Simulation summary

GGA-PBE predicts that niobium molybdenum nitride (NbMo3N4) (space group #187) (+1% equibiaxial strain in (10-10)) has a computed energy band gap of 0.00 eV. GGA-PBEsol gives Al2PAs (space group Pmn21) a cell volume per atom of 21.6 Å^3/atom. MACE-MPA-0 (machine-learned potential) gives SrFePbBi (space group I4/mmm) (remark: not the ground state) a cell volume per atom of 28.3 Å^3/atom. PET-OMAD-S (machine-learned potential) predicts that ordered Ta0.4Nb0.6P (space group #166) has an incompressibility of 175 GPa.